First-principles data

Formula; Space group; Case; Functional; Remark; Result
LaSe₂; C2/m, #12; point defect Sb_Se (next to 4 La and 1 Se), 1 out of 16; r²SCAN; doubtful: the cells may differ in a second way, such as a distortion that only some of them made, so their differences needn't come from the stated change; mean distance between the dopant and its 5 nearest neighbours 3.110 Å
VY₂O₅; C2/c, #15; -; r²SCAN; -; "cell parameter a 15.05 Å; b-axis lattice constant 6.832 Å; cell parameter along the c axis 10.26 Å; interaxial angle β in the conventional cell 121.7 deg"
AlGa₂ScN₄; Amm2, #38; -; mBEEF; -; "computed width of the largest electronic gap close to EF 2.812 eV; computed HOMO-LUMO gap 2.812 eV"
CdPb₃SSe₃; P4mm, #99; -; GGA-PBEsol; -; computed bandgap 0.00 eV